First-principles data

Compound & Space group & Theory & MLIP-relaxed volume (no DFT relaxation) [Å³ per atom] & Formation energy from a machine-learning potential on its own relaxed structure without DFT relaxation [eV per atom] & Energy relative to competing phases from a machine-learning potential, on a geometry optimized with the potential but not with DFT [meV atom⁻¹] \\
\hline
rhombohedral Li4Tc6H5 & R-3m, No. 166 & a learned potential, on a structure that the potential relaxed and DFT didn't & 9.92 & -0.194 & 78 \\